formula & case & method & remark & activation barrier from the separately adsorbed reactants [eV] \\
\hline
the reaction HI* + Cl* → HCl* + I* on Ru(0001) precovered with 7.9 Cl per nm² & 1.02 nm² cell & RPBE//rev-vdW-DF2 & an adsorbed state may be short-lived; the barrier may be too high, as the path starts above the reactants' lowest state & 1.73 \\
reaction Mo(PhEt)2* + O* → Mo(cyclo[C(CHCH3)CHCHCHCHCH])(PhEt)* + OH* on Mo(111) & PhEt: ethylbenzene & rev-vdW-DF2 & this method missed its lab check; a lower minimum lies just before the saddle & 0.16 \\
reaction Rh(Cp)* + H* → Rh* + CpH* on Rh(211) & - & r²SCAN+rVV10//rev-vdW-DF2 & the same calculation in rev-vdW-DF2 missed its lab check; only an estimate, as no saddle converged; the slab's lower magnetic state isn't used & 0.94 \\